1. VAgSb in P4/nmm, no. 129: r²SCAN interband ε2 at 3 eV 16, interband ε2 at 5 eV 8.3
2. Ni2CuZn8 in C2/m, no. 12: r²SCAN Ni 3d PDOS at EF (states/eV/Ni atom) 0.52, Cu 3d PDOS at EF (states/eV/Cu atom) 0.067, Zn 3d PDOS at EF (states/eV/Zn atom) 0.007
3. Li2NiH5 in Cmcm, no. 63: r²SCAN magnetic moment 0.0 Bohr magnetons per atom
4. Cd(BF4)I in C2/m: r²SCAN+rVV10 EFG tensor eigenvalue Vzz for I -47.1 ×10²¹ V/m², I-site field-gradient asymmetry parameter 0.31, I quadrupolar coupling constant CQ (absolute value) 784 MHz, maximum iodine nuclear quadrupole resonance (NQR) frequency 231 MHz
5. Y6SnAs3S2 in C2/m, no. 12: r²SCAN optical dielectric constant (real part, 633 nm) 5.3, ε2 at 633 nm 6.7
6. ScHf3C2Se2 in P3m1, no. 156: r²SCAN bulk resistivity times mean free path along the axis where the product is largest 47.2 ×10⁻¹⁶ Ω m²
7. RbCaCeBr6 in P-31c, no. 163: r²SCAN+U shifted to the HSE06 gap direct absorption onset at α = 1 μm⁻¹ 6.27 eV, theoretical absorption edge offset above Eg 1.45 eV, direct absorption onset at α = 10 μm⁻¹ 7.24 eV, direct-transition absorption coefficient α(589 nm) 0.00 per μm, ideal solar cell efficiency η (thickness L = 0.5 μm, direct absorption) 0.0 %
8. C14H14BrNO3 in P-1, no. 2: r²SCAN+rVV10 heat of formation -0.2 eV/atom